r2SCAN predicts that Zr4NiGaN2 (space group P-6m2) (+0.75% biaxial strain in the (0001) plane) has a N(E) within ~0.2 eV of E$_F$ of 0.679 states/eV per atom, an energy relative to the unstrained structure of 1.044 meV per atom and a mean biaxial stress (tension positive) of 1.680 GPa.
PBEsol predicts that BaLi2Si (space group P63/mmc) has a N(E) within ~0.2 eV of E$_F$ of 0.304 states/eV per atom.